Computed values

When Zr₅SnN₈ [F4̄3m, no. 216] is calculated with rev-vdW-DF2 (remark: doubtful), the hole effective mass (harmonic mean over directions) is 0.656 m₀.
When C8H4I2O2 [C2/c] is calculated with rVV10 (remark: doubtful), the hole effective mass (harmonic mean over directions) is 4.218 m₀.
When C₅H₅N₃O [P1̄, no. 2] is calculated with r2SCAN+D3(BJ) (remark: doubtful), the hole effective mass (harmonic mean over directions) is 2.143 m₀.
When Ca2GeO4 [Ama2] (on the lattice of Sr2GeO4) is calculated with HLE16 (remark: doubtful), the hole effective mass (harmonic mean over directions) is 4.037 m₀.